First-principles data

NbAl4 in R-3m was studied in optB88-vdW (remark: without LO-TO splitting), where its highest zone-center phonon equals 341 cm⁻¹.
ReAlSn in P4/nmm was studied in r²SCAN (remark: without LO-TO splitting), where its highest zone-center phonon equals 410 cm⁻¹.
Within PBEsol, AlBGa₂Sb₄ in P3m1 (remark: without LO-TO splitting) is found to have a highest zone-center phonon of 517 cm⁻¹.
MgPb₆Se₇ in I4/mmm was studied in SevenNet-0 (machine-learned potential) (remark: without LO-TO splitting), where its highest zone-center phonon equals 251 cm⁻¹.